Task: estimate the r2SCAN meta-GGA result for Ti2Mo3Al5 [C2/m].
Answer: E_f -0.33 eV atom⁻¹